Q: What does HISS+SOC give for the (11-20) surface of MgBiO3 (R-3) (5.6 Å film)?
A: The calculated VBM–CBM gap is 3.56 eV.

Task: estimate the HSE result for the neutral V_Mg defect in Ni₉LaMg₂ (R3̄m) (36-atom host supercell, chemical potentials taken from the elemental phases) (remark: doubtful: it includes the strain energy of another functional's geometry).
Answer: formation energy 2.47 eV

Task: estimate the N12 result for the Zn₂MgSSe₂ (010) surface (Imm2) (10.0 Å thick film).
Answer: calculated direct gap Eg,dir 2.176 eV

Q: What does r²SCAN give for Zr6RuSe2 (P-62m)?
A: The mass density is 7.465 g/cm³, the mean nearest-neighbour (NN) spacing is 2.781 Å, the unit-cell edge length a is 7.606 Å, the lattice constant c is 3.581 Å and the mean Se–neighbor distance (9 nearest neighbors) is 2.899 Å.